Calculated properties

oxygen vacancy with incorporated fluorine near the interface of amorphous SiO2 on amorphous InGaZnO4, model 2, z = 6.6 Å into amorphous InGaZnO4, with z = 0 at interface 1 | r2SCAN meta-GGA (remark: one site in one model; not checked against measurements) | F binding energy relative to interstitial F 7.0 Å into a-InGaZnO4, positive if bound, EF at the CBM of a-InGaZnO4: 2.62 eV